Calculated properties

formula; system; theory; remark; length of the new Si-H bond in the product [Å]
Si0.5Ge0.5(100)-(2×1), with one F on each dimer atom; etch step (*Ge)2(*GeF)SiF + H(g) → (*Ge)(*GeF)SiHF + *Ge• (H• breaking the Si-Ge back bond, from the Si side), at a site with one Si that starts bonded to F at 1.59, Ge at 2.38, Ge at 2.38 and Ge at 2.46 Å, whose 2.38 Å bond breaks, 1.22 nm² cell; r²SCAN+rVV10; one random arrangement of the alloy; 1.48
amorphous SiO2 with 4.1 OH per nm²; "reaction O-SiH2(NEt2)* → O-SiH3* + EtN=CHMe (β-hydride elimination; following O-H* + SiH2(NEt2)2 → O-SiH2(NEt2)* + HNEt2; the grafted Si is bonded to one O of the surface), 1.45 nm² cell"; r²SCAN+rVV10; one patch of a glass that a learned potential made; 1.48
F/Si(100)-(2×1) with F-Si-Si-F dimers; "etch step (*Si)SnF3 + HF(g) → *SiH + SnF4(g) (HF breaking the last Sn-Si back bond; once the site has reacted with 2 F2; Sn in place of the reacting Si atom), 1.18 nm² cell"; r²SCAN+rVV10; may include the relief of strain in an etched pit; 1.48